DFT results

We ran rVV10 on carbon diselenide (CSe2) (P42/mnm, tetragonal) (at 3 GPa) (remark: doubtful) and found that its direction-averaged hole mass mh (harmonic mean) is 0.520 m0.